Calculated properties

Q: What does DFT-r2SCAN give for a (0 0 1) slab of FeZn₂ intermetallic (space group Cmcm) (film 8.4 angstroms in thickness)?
A: The nearest-neighbor distance averaged over all atoms is 2.557 Å, the film thickness t from the outermost nuclear positions is 6.789 Å and the shortest interatomic distance is 2.441 Å.

Q: What does DFT-PBEsol give for the (0 0 1) B27 FeB surface (film 4.0 angstroms in thickness)?
A: The nearest-neighbor distance averaged over all atoms is 1.867 Å, the film thickness t from the outermost nuclear positions is 2.860 Å and the shortest interatomic distance is 1.678 Å.

Task: estimate the DFT-r2SCAN result for a (1 0 0) slab of TaSn₂ intermetallic (space group Fddd) (film 5.6 angstroms in thickness).
Answer: nearest-neighbor distance averaged over all atoms 2.754 Å, film thickness t from the outermost nuclear positions 4.716 Å and shortest interatomic distance 2.636 Å

Task: estimate the DFT-HSE06 result for the (0 1 0) SrAu₂SiSe₄ surface (space group I222) (film 19.3 angstroms in thickness).
Answer: nearest-neighbor distance averaged over all atoms 2.437 Å, film thickness t from the outermost nuclear positions 18.53 Å and shortest interatomic distance 2.291 Å

Q: What does DFT-r2SCAN give for a (0 1 0) slab of zirconium titanium carbide (ZrTi₅C₆) (space group C2/m) (film 9.3 angstroms in thickness)?
A: The nearest-neighbor distance averaged over all atoms is 2.082 Å, the film thickness t from the outermost nuclear positions is 7.758 Å and the shortest interatomic distance is 2.032 Å.

Q: What does DFT-r2SCAN give for a (1 1 0) slab of Mg₂NiAg intermetallic (space group Fm3̄m) (film 4.5 angstroms in thickness)?
A: The nearest-neighbor distance averaged over all atoms is 2.620 Å, the film thickness t from the outermost nuclear positions is 2.622 Å and the shortest interatomic distance is 2.583 Å.

Task: estimate the DFT-PBEsol result for a thin (100)-oriented layer of YIn₆ intermetallic (roughly 10 Å in thickness, outermost In sites occupied by Zn).
Answer: nearest-neighbor distance averaged over all atoms 2.818 Å, vertical height h between the lowest and highest atoms 7.404 Å and shortest interatomic distance between a substituted site and the remainder of the film 2.730 Å

Q: What does DFT-r2SCAN give for a (1 0 0) slab of Fe₅Rh intermetallic (space group C2/m) (film 17.2 angstroms in thickness)?
A: The nearest-neighbor distance averaged over all atoms is 2.481 Å, the film thickness t from the outermost nuclear positions is 15.95 Å and the shortest interatomic distance is 2.419 Å.

Q: What does DFT-r2SCAN give for a (0 1 0) slab of Pt₃Ni₄ intermetallic (space group Immm) (film 3.6 angstroms in thickness)?
A: The nearest-neighbor distance averaged over all atoms is 2.499 Å, the film thickness t from the outermost nuclear positions is 2.056 Å and the shortest interatomic distance is 2.495 Å.

Q: What does DFT-r2SCAN give for a (1 1 0) slab of HfTiMoCo intermetallic (space group F4̄3m) (film 4.4 angstroms in thickness)?
A: The nearest-neighbor distance averaged over all atoms is 2.472 Å, the film thickness t from the outermost nuclear positions is 2.411 Å and the shortest interatomic distance is 2.378 Å.

Q: What does DFT-r2SCAN give for a (0 0 1) slab of Ti₅Co₆Cu intermetallic (space group Immm) (film 18.1 angstroms in thickness)?
A: The nearest-neighbor distance averaged over all atoms is 2.446 Å, the film thickness t from the outermost nuclear positions is 16.54 Å and the shortest interatomic distance is 2.303 Å.

Q: What does DFT-PBEsol give for a thin (001)-oriented layer of AuBi intermetallic (roughly 12 Å in thickness, outermost Au sites occupied by Cu)?
A: The nearest-neighbor distance averaged over all atoms is 2.653 Å, the vertical height h between the lowest and highest atoms is 8.757 Å and the shortest interatomic distance between a substituted site and the remainder of the film is 2.662 Å.